Simulation summary

| crystal | space group | functional | remark | ΔE_hull [meV atom⁻¹] | theoretical density [g/cm^3] | heat of formation with spin-orbit effects included [eV per atom] |
|---|---|---|---|---|---|---|
| TlNdP4O12 | P21/c | r2SCAN | 4f levels left out | 0.0 | 4.38 | -2.522 |